- Ru (space group P63/mmc), ordered alloy with Os on 1 of 16 Ru sites, neutral Ru15Os cell of symmetry P-6m2, in tension along [0001], other stresses relaxed: r2SCAN distance between the Ru-Ru neighbours that the load stretches most (at 0% tensile strain) 2.646 Å, distance between the Ru-Ru neighbours that the load stretches most (at 1% tensile strain) 2.662 Å, distance between the Ru-Ru neighbours that the load stretches most (at 2.5% tensile strain) 2.686 Å, distance between the Ru-Ru neighbours that the load stretches most (at 5% tensile strain) 2.729 Å, distance between the Ru-Ru neighbours that the load stretches most (at 7.5% tensile strain) 2.773 Å, distance between the Ru-Ru neighbours that the load stretches most (at 8.8% tensile strain) 2.798 Å